{"formula": "4H-silicon carbide", "sg": "P63mc, hexagonal", "case": "substitutional Zr impurity at the C site, 4H polytype, Zr displaced from the quasi-cubic C site, q = +2", "xc": "PBEsol (partly with r²SCAN force constants) + T-matrix", "remark": "not checked against measurements; the defect's scattering is probably a little low; a charged defect's resonance can depend on the cell's size; from a small supercell, whose images affect the defect strongly", "lowest resonant phonon-scattering frequency (sharp or broad, from the scattering phase shifts) [THz]": 2.9}
{"formula": "rutile SnO2", "sg": "P42/mnm", "case": "C on O's site, charge -1, 1 unpaired electron", "xc": "HSE06 (partly with r²SCAN force constants) + T-matrix", "remark": "not checked against measurements; the defect's scattering is probably a little low; a charged defect's resonance can depend on the cell's size; leaves out scattering by the defect's spin or reorientation", "lowest resonant phonon-scattering frequency (sharp or broad, from the scattering phase shifts) [THz]": 4.7}
{"formula": "gallium nitride", "case": "substitutional P impurity at the N site, neutral charge state", "xc": "HSE06 (partly with r²SCAN force constants) + T-matrix", "remark": "not checked against measurements", "lowest resonant phonon-scattering frequency (sharp or broad, from the scattering phase shifts) [THz]": 4.2}